Calculated properties

Within r2SCAN+rVV10, the reaction Pd(PEt3)* + 2 Cl* → Pd vacancy + PdCl2(PEt3)(g) at a top Pd atom (originally bonded to 4 Cl) on α-PdCl2(110) (1.55 nm² cell) (remark: not checked against measurements) is found to have an E_des(etch product) of 3.49 eV.

Within rev-vdW-DF2//r2SCAN+rVV10, the reaction Cu(dmae)* → Cu vacancy + Cu(dmae)(g) (dmae = 2-dimethylaminoethoxide) at a top Cu atom (originally bonded to 3 Cl) on CuCl(110) (1.60 nm² cell) (remark: not checked against measurements; the whole slab distorted, so it may not be the real surface) is found to have an E_des(etch product) of 3.10 eV.